Computed values

Within r2SCAN, TiWO<sub>5</sub> [C2/m, #12] is found to have a net magnetic moment μ of 0.00 μ_B/atom.
Within r2SCAN, TaNi<sub>2</sub>Pt [I4/mmm, #139] is found to have a B<sub>0</sub> of 255 GPa.